formula; symmetry; system; theory; remark; result
BiV0.75As0.25O4; I41/a; random alloy; HSE; -; "band gap from the valence band maximum to the conduction band edge near k = (0.5, 0.07, 0.14) 3.52 eV; band gap from the valence band maximum to the conduction band edge near k = (0.58, 0.16, 0) 3.55 eV; band gap from the valence band maximum to the conduction band edge near k = (0.4, 0.02, 0) 3.59 eV; band gap from the valence band maximum to the conduction band edge near k = (0.39, 0.02, 0) 3.61 eV"
HfSe0.75S2.25; #11; randomly substituted solid solution; HSE; -; "gap from the valence-band maximum to the conduction-band edge at zone-boundary k = (0.5, 0, 0) 1.91 eV; gap from the valence-band maximum to the conduction-band edge at zone-boundary k = (0.5, 0, −0.5) 1.94 eV"
Cu2CdSnTe3Se; #121; randomly substituted solid solution; HSE; -; gap from the valence-band maximum to the conduction-band edge at zone-boundary k = (0.5, 0.5, 0) 0.79 eV
InAlSb (In fraction 0.244); #216; randomly substituted solid solution; HSE; -; "band gap from the valence band maximum to the conduction band edge near k = (0.89, 0, 0) 1.72 eV; band gap from the valence band maximum to the conduction band edge near k = (0.39, 0.39, 0.39) 1.74 eV"
Cu2MgSiSeS3; #31; randomly substituted solid solution; HSE; -; band gap from the valence band maximum to the conduction band edge near k = (0, 0, 0.39) 3.06 eV
Cu2.25Ag0.75AsS4; Pmn21; random alloy; HSE; -; "band gap from the valence band maximum to the conduction band edge near k = (0, 0, 0.34) 1.16 eV; gap from the valence-band maximum to the conduction-band edge at zone-boundary k = (0, 0, 0.5) 1.23 eV; band gap from the valence band maximum to the conduction band edge near k = (0, 0.5, 0.25) 1.38 eV"
MgSi0.125Ge0.875P2; #122; randomly substituted solid solution; HSE; -; band gap from the valence band maximum to the conduction band edge near k = (0.1, 0, 1) 2.23 eV
Ba3V1.3Nb0.7O8; #166; randomly substituted solid solution; HSE; -; "band gap from the valence band maximum to the conduction band edge near k = (0.42, 0, 0.93) 5.54 eV; Ec(Γ) − E_VBM 5.68 eV; gap from the valence-band maximum to the conduction-band edge at zone-boundary k = (0, 0.5, 1) 5.70 eV"
InGaSe (In fraction 0.25); #187; randomly substituted solid solution; HSE; -; Ec(L) − E_VBM 1.96 eV
ZnIn0.5Al1.5Te4; I-4; random alloy; HSE; -; gap from the valence-band maximum to the conduction-band edge at zone-boundary k = (0.5, 0.5, 0) 2.54 eV
Mo(Se0.9285O0.0715)2; #160; randomly substituted solid solution; HSE; -; band gap from the valence band maximum to the conduction band edge near k = (0.33, 0.33, 0.25) 1.50 eV
La0.35Y0.65NbO4; #15; randomly substituted solid solution; HSE; -; "band gap from the valence band maximum to the conduction band edge near k = (0.11, 0.01, 0.38) 5.29 eV; band gap from the valence band maximum to the conduction band edge near k = (0.01, 0, 0.31) 5.39 eV; band gap from the valence band maximum to the conduction band edge near k = (0.8, 0, −0.34) 5.51 eV"
GeSnS (Ge fraction 0.5); #62; randomly substituted solid solution; HSE; -; "Ec(Γ) − E_VBM 1.65 eV; band gap from the valence band maximum to the conduction band edge near k = (0, 0.48, 0.09) 1.69 eV; band gap from the valence band maximum to the conduction band edge near k = (0, 0.38, 0.22) 1.70 eV"
(Bi0.9445In0.0555)2Se3; #166; randomly substituted solid solution; HSE; -; gap from the valence-band maximum to the conduction-band edge at zone-boundary k = (0, 0, 1.5) 1.15 eV
ZnSn(As0.25P0.75)2; #122; randomly substituted solid solution; HSE; -; gap from the valence-band maximum to the conduction-band edge at zone-boundary k = (0.5, 0.5, 0) 1.74 eV
GaTeS (S fraction 0.886); #194; randomly substituted solid solution; HSE; The cell didn't keep the structure that is given, since the atoms of one kind of site moved 0.13 Å together, so its values are those of a distorted form; K-point conduction-band edge measured from the valence-band top 2.42 eV